{"formula": "TaTe4S2", "sg": "P1, No. 1", "xc": "r²SCAN+rVV10", "maximum on-site magnetic moment [Bohr magnetons]": 0.24, "spontaneous magnetization [T]": 0.00, "absolute DOS spin polarization at E_F [%]": 0.00, "E(lowest non-FM order) − E(FM) [meV per magnetic atom]": -6}
{"formula": "ordered Cd0.8Zn0.2S", "sg": "R3m, No. 160", "xc": "r2SCAN", "remark": "no self-trapped carrier was found", "E_ST(h⁺) [eV]": 0.00}